Calculated properties

Task: estimate the harmonic transition-state theory on RPBE//rev-vdW-DF2 result for MoF₆(ads) → MoF₅(ads) + F(ads) on Mo(321) at a H precoverage of 10.8 nm⁻² (A = 1.11 nm²) (remark: may be too fast, as any rise to the separated fragments isn't counted; further bonds break past the saddle).
Answer: log10 of the probability of reaction per impinging gas molecule at 300 °C, provided the layer does not block it 0.0

Task: estimate the harmonic transition-state theory on RPBE//rev-vdW-DF2 result for the reaction CH3OH* → CH2OH* + H* on Ir(111) precovered with 13.6 F per nm² (1.03 nm² cell) (remark: any barrier to entering the layer is left out).
Answer: log10 of the probability of reaction per impinging gas molecule at 300 °C, provided the layer does not block it -5.3

Task: estimate the harmonic transition-state theory on RPBE//rev-vdW-DF2 result for the reaction AlH3(N(CH3)3)* → AlH2(N(CH3)3)* + H* on Al-terminated θ-CuAl2(001) precovered with 8.2 Cl per nm² (1.46 nm² cell) (remark: the saddle has no imaginary mode on a rigid slab; the surface itself rearranges; the layer rearranges into a higher form than its reference, and a lower one may exist; any barrier to entering the layer is left out; may be too fast, as any rise to the separated fragments isn't counted).
Answer: log10 of the probability of reaction per impinging gas molecule at 300 °C, provided the layer does not block it -5.1

Q: What does harmonic transition-state theory on RPBE//rev-vdW-DF2 give for the dissociation step *RhCl(PF₃)₂ → *RhCl(PF₃) + *PF₃ on Si/Rh(111) with 10.2 Si atoms per nm² already on the surface (A = 1.57 nm²) (remark: the surface itself rearranges; only an estimate, as no saddle converged; may be too fast, as any rise to the separated fragments isn't counted)?
A: The log10 of the reaction probability per incident gas molecule at 300 °C is 0.0.

Q: What does harmonic transition-state theory on optB88-vdW//rev-vdW-DF2 give for the reaction Ru(EtCp)2* → Ru(EtCp)* + (EtCp)* on Ru(0001) precovered with 0.6 (EtCp) per nm² (A = 1.59 nm²) (remark: the same calculation in rev-vdW-DF2 missed its lab check on clean surfaces' barriers; any barrier to entering the layer is left out; DFT didn't follow the whole path; may be too fast, as any rise to the separated fragments isn't counted)?
A: The log10 of the probability of reaction per impinging gas molecule at 300 °C, provided the layer does not block it is -4.1.

Q: What does harmonic transition-state theory on optB88-vdW//rev-vdW-DF2 give for the reaction NbCp(CO)4* → Nb(cyclo[CCHCHCHCH])(CO)4* + H* on Si-terminated NbSi2(10-12) precovered with 15.6 Nb per nm² (A = 2.05 nm²) (remark: the same calculation in rev-vdW-DF2 missed its lab check on clean surfaces' barriers; the barrier may be too high, as the path starts above the reactants' lowest state; may be too fast, as any rise to the separated fragments isn't counted)?
A: The log10 of the reaction probability per incident gas molecule at 300 °C is 0.0.

Task: estimate the harmonic transition-state theory on RPBE//rev-vdW-DF2 result for the reaction C6H6* → cyclo[CCHCHCHCHCH]* + H* on Si-terminated C54-TiSi2(111) precovered with 18.4 Si per nm² (1.36 nm² cell) (remark: the surface itself rearranges; the layer rearranges into a lower form than its reference; the layer is metastable; only an estimate, as no saddle converged).
Answer: log10 of the reaction probability per incident gas molecule at 300 °C -8.2

Q: What does harmonic transition-state theory on r2SCAN+rVV10//rev-vdW-DF2 give for the reaction iPr-dad* → CH3CH(CH3)NCHCHNC(CH3)CH3* + H* on Ni/Si-terminated NiSi(111) (iPr-dad: 1,4-diisopropyl-1,4-diazabutadiene) (remark: the same calculation in rev-vdW-DF2 missed its lab check on barriers)?
A: The log10 of the reaction probability per incident gas molecule at 300 °C is 0.0.

Task: estimate the harmonic transition-state theory on r2SCAN+rVV10//rev-vdW-DF2 result for dissociation of adsorbed MoO₂I₂ into MoO₂I* and I* on Si-terminated t-MoSi₂(112) (tetragonal) (remark: the same calculation in rev-vdW-DF2 missed its lab check on barriers; the barrier may be too low, as DFT didn't follow the whole path).
Answer: log10 of the reaction probability per incident gas molecule at 300 °C 0.0